triclinic LiNpO₆V [P1̄] was studied in DFT (r2SCAN), where its electron effective mass at 4° from the b axis equals 3.0 m_0, its electron effective mass along an axis tilted 11 degrees from [101] equals 8.1 m_0 and its effective mass of electrons at an angle of 25° to the normal of the (100) plane equals 20 m_0.
Within r²SCAN+rVV10, monoclinic C₁₂H₂₀O₄ [P2₁] is found to have an energy above the convex hull of 148 meV/atom, an E_coh of 4.50 eV/atom and a D_calc of 1.41 g/cm3.
Within r²SCAN+U shifted to the HSE06 gap, rhombohedral B₂MoO₆Pb [R3̄] is found to have an ordinary refractive index at 589 nm of 2.20 and a refractive index for 589 nm light polarised parallel to the c-axis of 2.11.
tetragonal Mg₄Pd₁₅Te [P4/mmm] was studied in DFT (r2SCAN), where its ρλ along the worst axis equals 20.7 ×10⁻¹⁶ Ω m².